Calculated properties

Crystal & Method & Formation energy from the elements [eV per atom] & experimental value \\
\hline
rock-salt ScN & vdW-DF3-opt2 & -2.16 & formation enthalpy -285 kJ/mol (298 K) \\